Crystal & Symmetry & System & Functional & Remark & Electron effective mass [mₑ] \\
\hline
AlGa2ScO6 & No. 8 & -1.5% equibiaxial strain in (100) & DFT-PBE & - & 0.34 \\
chromatite (calcium chromate) & - & +1.5% equibiaxial strain in (001) & revPBE & - & 1.56 \\
Hf2ScKO6 & No. 123 & - & DFT-PBEsol & doubtful & 0.88 \\
ordered AlP0.75As0.25 & No. 160 & under uniaxial strain of +1% in the [11-20] direction & DFT-PBEsol & - & 0.33 \\
LuY2LaO6 & No. 6 & - & DFT-r2SCAN & - & 1.18 \\
TiSnBa2O6 & No. 99 & shear strain of +1.5% between the [001] and [100] directions & DFT (LDA) & - & 0.50 \\
ordered Sc0.6In0.4N & No. 166 & - & DFT-PBE & - & 0.62 \\
Sr3HfTi2O9 & Cmmm & -1% biaxial strain in the (001) plane & DFT-PBEsol & - & 0.60 \\
B4N3P & Amm2 & - & vdW-DF-cx & - & 0.83 \\
beta-germanium nitride & - & +2% equibiaxial strain in (0001) & DFT-PBE & - & 0.21 \\
ordered Hg0.5Zn0.5Se & No. 164 & - & PBEsol+D3(BJ) & - & 0.08 \\
gallium selenide & - & two-dimensional (2D) nanosheet & r²SCAN+rVV10 & - & 0.17 \\
tetragonal barium peroxide & - & under uniaxial strain of +1.5% in the [110] direction & DFT-PBEsol & - & 0.54 \\
CsCu2Cl3 & Cmcm & +1.5% biaxial strain in the (001) plane & DFT-PBE & - & 0.42 \\
ordered K0.5Li0.5TaO3 & No. 146 & +3% uniaxial deformation along [0001], cell otherwise fixed & DFT-PBE & - & 0.67 \\
MgGeZn2O4 & No. 156 & - & DFT-r2SCAN & doubtful & 0.33 \\